Calculations on a neutral Ca-on-Sn antisite defect (CaSn) (8-fold site) in tetragonal CaMg4Sn3 in P4/mmm (32-site supercell, all Δμ = 0 relative to the elemental phases) with PET-OMAD-S (machine-learned potential) yield a formation energy E_f of 3.28 eV. With rev-vdW-DF2, we obtain for a neutral W vacancy in TaWO4 in Cm (36-atom cell, from the pure elements) (remark: doubtful: it includes the strain energy of another functional's geometry) a formation energy E_f of 3.95 eV. With LDA, we obtain for a neutral Ga-on-Si antisite (3-fold site) in Y3GaSi3 in Imm2 (35-atom cell, from the pure elements) (remark: doubtful: it includes the strain energy of another functional's geometry) a formation energy E_f of -0.14 eV. Calculations on the neutral O self-interstitial (O_{i}) in trigonal SrRh2O6 in P-31m (27-site supercell, all Δμ = 0 relative to the elemental phases) with HSE06 (remark: doubtful: it includes the strain energy of another functional's geometry) yield a formation energy E_f of 0.44 eV. With LDA, we obtain for a neutral Cu interstitial in In4PAs2Sb in P1 (32-atom cell, from the pure elements) (remark: doubtful: it includes the strain energy of another functional's geometry) a formation energy E_f of 1.29 eV. Calculations on a neutral Al vacancy defect (VAl) in rhombohedral Ga4Al3Sb7 in R3 (28-site supercell, all Δμ = 0 relative to the elemental phases) with r2SCAN yield a formation energy E_f of 2.86 eV. Calculations on a neutral Cu-on-As antisite defect (CuAs) in cubic Pd2CuAs in Fm-3m (32-site supercell, all Δμ = 0 relative to the elemental phases) with MACE-MPA-0 (machine-learned potential) yield a formation energy E_f of -0.12 eV. Calculations on a neutral Ta-on-Fe antisite defect (TaFe) in cubic Ta3Fe in Pm-3n (Fe-rich environment, 32 atoms per supercell) with PBEsol yield a formation energy E_f of 1.11 eV. With LDA, we obtain for a neutral Y vacancy defect (VY) in trigonal YGa3Al2 in P-3m1 (36-site supercell, all Δμ = 0 relative to the elemental phases) (remark: doubtful: it includes the strain energy of another functional's geometry) a formation energy E_f of 3.78 eV. Calculations on a neutral Se-on-Si antisite defect (SeSi) in tetragonal ThSiSe in I4/mmm (30-site supercell, all Δμ = 0 relative to the elemental phases) with PBEsol (remark: doubtful) yield a formation energy E_f of -1.42 eV. With GAM, we obtain for a neutral Pd vacancy defect (VPd) (site 1 of 5) in tetragonal MgPd14In in P4/mmm (32-site supercell, all Δμ = 0 relative to the elemental phases) (remark: doubtful: it includes the strain energy of another functional's geometry) a formation energy E_f of 1.26 eV. Calculations on the neutral O self-interstitial (O_{i}) in tetragonal CaRuO4 in I4_1 (24-site supercell, all Δμ = 0 relative to the elemental phases) with r2SCAN+rVV10 (remark: doubtful: it includes the strain energy of another functional's geometry) yield a formation energy E_f of 0.65 eV. Calculations on a neutral interstitial O atom (O_{i}) in tetragonal Co8Pt in I4/mmm (Co-rich environment, 27 atoms per supercell) with PBEsol yield a formation energy E_f of -0.20 eV. Calculations on a neutral interstitial N atom (N_{i}) in hexagonal BaSr in P6_3/mmc (Ba-rich environment, 36 atoms per supercell) with PET-OMAD-S (machine-learned potential) yield a formation energy E_f of -1.38 eV. Calculations on a neutral Ge vacancy defect (VGe) (site 8 of 11) in monoclinic Ge11Si5 in Cm (Ge-rich environment, 48 atoms per supercell) with PBEsol (remark: doubtful: a label or description may not fit the structure that was computed) yield a formation energy E_f of 2.25 eV. With r2SCAN, we obtain for a neutral Mg vacancy in MgCd2ZnTe4 in Pmm2 (32-atom cell, from the pure elements) a formation energy E_f of 4.00 eV. Calculations on a neutral W-on-Mo antisite defect (WMo) in tetragonal TaWMo2 in P4/mmm (32-site supercell, all Δμ = 0 relative to the elemental phases) with PBEsol yield a formation energy E_f of 0.10 eV. With SevenNet-l3i5 (machine-learned potential), we obtain for a neutral Ga-on-Ir antisite defect (GaIr) (site 2 of 3) in tetragonal Y2Ir4GaGe3 in P-4m2 (30-site supercell, all Δμ = 0 relative to the elemental phases) a formation energy E_f of 1.13 eV. Calculations on a neutral interstitial F atom (F_{i}) in monoclinic RaMn2O3 in C2/m (36-site supercell, all Δμ = 0 relative to the elemental phases) with vdW-DF2 (remark: doubtful: it includes the strain energy of another functional's geometry) yield a formation energy E_f of -2.85 eV. Calculations on a neutral Li interstitial in Ga4AlP4As in I-4 (30-atom cell, from the pure elements) with PET-MAD-S 1.6+D3(BJ) (machine-learned potential) yield a formation energy E_f of -0.50 eV. Calculations on a neutral Ta-on-Nb antisite in TaNbO5 in C2 (28-atom cell, from the pure elements) with r2SCAN yield a formation energy E_f of -0.59 eV. With HSE06, we obtain for a neutral Ga vacancy defect (VGa) (next to 1 Fe, 9 Ga and 1 Mn) in orthorhombic MnFeGa12 in Amm2 (28-site supercell, all Δμ = 0 relative to the elemental phases) (remark: doubtful: it includes the strain energy of another functional's geometry) a formation energy E_f of -0.41 eV. With mBEEF, we obtain for a neutral Se-on-Te antisite defect (SeTe) (site 1 of 2) in monoclinic Hf5S5Se3Te2 in Cm (30-site supercell, all Δμ = 0 relative to the elemental phases) (remark: doubtful: it includes the strain energy of another functional's geometry) a formation energy E_f of -0.90 eV. Calculations on the neutral Cd self-interstitial (Cd_{i}) in monoclinic Cd7HgS7Se in Cm (32-site supercell, all Δμ = 0 relative to the elemental phases) with r2SCAN yield a formation energy E_f of 0.86 eV. Calculations on a neutral Ge vacancy (site 2 of 5) in Sn5Ge5Si6 in P1 (32-atom cell, from the pure elements) with rev-vdW-DF2 (remark: doubtful: it includes the strain energy of another functional's geometry) yield a formation energy E_f of 0.26 eV. Calculations on a neutral Sb vacancy (site 4 of 4) in Ga5AlAs2Sb4 in Cm (36-atom cell, from the pure elements) with HSE06 (remark: doubtful: it includes the strain energy of another functional's geometry) yield a formation energy E_f of 3.04 eV. Calculations on a neutral Co vacancy defect (VCo) in hexagonal W2Ru3Co3 in P-6m2 (24-site supercell, all Δμ = 0 relative to the elemental phases) with PET-OMat-S (machine-learned potential) yield a formation energy E_f of 2.38 eV. Calculations on a neutral S vacancy defect (VS) (next to 1 Nb and 2 Sn) in orthorhombic NbMoSn2S8 in Pmm2 (24-site supercell, all Δμ = 0 relative to the elemental phases) with LAK (remark: doubtful: it includes the strain energy of another functional's geometry) yield a formation energy E_f of -0.14 eV. Calculations on a neutral Se vacancy (site 4 of 4) in Zr5S2Se8 in C2/m (30-atom cell, from the pure elements) with optB88-vdW (remark: doubtful: it includes the strain energy of another functional's geometry) yield a formation energy E_f of 3.20 eV. With r2SCAN, we obtain for a neutral Nb-on-Ba antisite defect (NbBa) in rhombohedral Ba2LaNbO6 in R-3 (30-site supercell, all Δμ = 0 relative to the elemental phases) a formation energy E_f of 4.62 eV. Calculations on a neutral Pd vacancy (next to 5 In and 7 Pd) in Pd2In in C2/m (36-atom cell, Pd-rich) with PET-OMAD-S (machine-learned potential) yield a formation energy E_f of 1.18 eV. Calculations on a neutral Ni-on-Ge antisite defect (NiGe) in tetragonal LaNiGeN in P4/nmm (32-site supercell, all Δμ = 0 relative to the elemental phases) with HSE06 (remark: doubtful: it includes the strain energy of another functional's geometry) yield a formation energy E_f of 1.66 eV.